{"formula": "amorphous In-Ga-Zn-O (In:Ga:Zn = 2:1:1)", "case": "O atom (bonded to 1 In, 1 Ga and 1 Zn; to 2 In and 1 Zn without the defect; 3.89 Å from the defect) at an O vacancy holding one H (charge -1; as H on metal; the missing O was bonded to 1 In, 1 Ga and 1 Zn; nearest metals Zn at 1.9 Å, In at 2.2 Å, Ga at 2.4 Å, Ga at 3.0 Å and Ga at 3.4 Å)", "xc": "HSE06 on r2SCAN geometries", "remark": "such values missed their lab check; a learned potential made the glass; metals trap two of the electrons, and in HSE06 such forms are almost never as stable as charge +1; includes a lasting rearrangement of the glass", "¹⁷O C_Q [MHz]": 4.42}